DFT results

optB88-vdW//r2SCAN+rVV10 predicts that the reaction Ru(C6H6)(chd) → Ru(C6H6)* + chd (Ru(C6H6)(chd) = (benzene)(1,3-cyclohexadiene)ruthenium) on AlN(0001) with 3/4 ML NH2 and 1/4 ML NH3 on the top-layer Al atoms (1.00 nm² of surface per supercell) (remark: not checked against measurements; the polar slab has an unscreened field) has an E(adsorbed products) − E(separated reactants) of 1.42 eV, a ΔE, separated reactants → separated products of 2.22 eV and a reaction energy for desorption of the gaseous product of 0.80 eV.
rev-vdW-DF2 gives the reaction RuO(chd)* → Ru(chd)* + O* on Ru(0001) (chd: 1,3-cyclohexadiene) (remark: this method puts whole depositions too far uphill) a ΔE_rxn (species adsorbed separately) of -0.20 eV.
HSE06-D3(BJ)//r2SCAN+rVV10 predicts that the reaction [C2F3O2]* + Ru(tmm)(CO)3 → [C2F3O2]Ru(tmm)(CO)2* + CO (Ru(tmm)(CO)3 = tricarbonyl(trimethylenemethane)ruthenium) at a full inhibitor layer of CF3COOH (bound by CF3COOH + OH* → C2O2F3* + H2O; 3.4 per nm²) on amorphous SiO2 with 4.1 OH per nm² (1.45 nm² cell) (remark: not checked against measurements; one patch of a glass that a learned potential made; the slab has a lower form) has an E(adsorbed products) − E(separated reactants) of 0.88 eV and a ΔE, separated reactants → separated products of 1.21 eV.
HSE06-D3(BJ)//r2SCAN+rVV10 with a ωB97M-V cluster correction gives the reaction Mo(C6H6)2 → Mo(C6H6)* + C6H6 on Si(100)-2×1:H, with a single H on every dimer atom (1.18 nm² of surface per supercell) (remark: not checked against measurements; a structure isn't fully relaxed; other bonds change too) an E(adsorbed products) − E(separated reactants) of -0.01 eV and a ΔE, separated reactants → separated products of 0.47 eV.
PBE0-D3(BJ) on r2SCAN+rVV10 geometries gives the reaction Si-O + NH3 → Si-NH2 + H-O of one molecule with one Si-O bond in amorphous SiO_x (x = 1.75) in a supercell of composition Si40O70 (for one 1.63 Å Si–O bond chosen for its low-energy transition state, attacked Si coordinated by 4 O, leaving O by 2 Si, Si–O–Si angle 140°) (remark: the same calculation in r2SCAN+rVV10 missed its lab check on reaction energies; the glass is a bond-switching model) an E(product) − E(empty glass) − E(free molecule) of -0.02 eV.
r2SCAN+rVV10//rev-vdW-DF2 gives loss of one Cl atom from adsorbed AlCl2 to the surface, forming AlCl* and Cl*, on Al-terminated CuAl2(001) (θ phase) (remark: this method puts whole depositions too far uphill) a ΔE_rxn (species adsorbed separately) of 0.35 eV.
RPBE//rev-vdW-DF2 predicts that the surface step HCOOH* + Cl* → HCOO* + HCl* on the (321) face of molybdenum (remark: not checked against measurements) has a ΔE_rxn (species adsorbed separately) of 1.31 eV.
r2SCAN+rVV10//rev-vdW-DF2 gives the surface step RhCl2* + H* → RhCl* + HCl* on the (111) face of rhodium (remark: this method puts whole depositions too far uphill; the slab's lower magnetic state isn't used) a ΔE_rxn (species adsorbed separately) of 1.89 eV.
r2SCAN+rVV10 gives the reaction Ru(tmm)(CO)3 → Ru(tmm)(CO)2* + CO (Ru(tmm)(CO)3 = tricarbonyl(trimethylenemethane)ruthenium) at a full inhibitor layer of ethanol (bound by EtOH + OH* → C2H5O* + H2O; 5.4 per nm²), less one molecule per cell, on a-Al2O3 with a surface OH coverage of 7.2 per nm² (1.11 nm² of surface per supercell) (remark: not checked against measurements; a product has no bond to the surface, and might desorb; one patch of a glass that a learned potential made; the slab has a lower form) an E(adsorbed products) − E(separated reactants) of 1.83 eV and a ΔE, separated reactants → separated products of 1.84 eV.
r2SCAN+rVV10//rev-vdW-DF2 gives the decomposition of adsorbed MoO2 to adsorbed MoO and adsorbed O on silicon-terminated tetragonal MoSi2(112) with 12.1 preadsorbed oxygen atoms per square nanometer (slab area 1.24 × 10⁻¹⁴ cm² per cell) (remark: this method puts whole depositions too far uphill; the surface itself rearranges; the layer rearranges into a higher form than its reference, and a lower one may exist; an adsorbed atom has sunk below the surface; the layer has a lower arrangement that the search missed; may include a further rebuilding of the surface; the products may have a lower form, or attract) a ΔE_rxn (species adsorbed separately) of -0.04 eV.
r2SCAN+rVV10//rev-vdW-DF2 gives the surface reaction SiHI_ads → SiH_ads + I_ads on NiSi(111), Ni/Si termination (remark: not checked against measurements) a ΔE_rxn (species adsorbed separately) of -1.16 eV.
r2SCAN+rVV10 predicts that the reaction Ru(dmbd)(CO)3 → Ru(dmbd)(CO)2* + CO* (Ru(dmbd)(CO)3 = tricarbonyl(2,3-dimethylbutadiene)ruthenium) at a full inhibitor layer of butanal (bound by butanal → C4H7O* + ½ H2; 5.6 per nm²) on clean (100) surface of TiN (1.78 nm² of surface per supercell) (remark: not checked against measurements; the inhibitors move aside, over an unknown barrier) has an E(adsorbed products) − E(separated reactants) of 1.89 eV.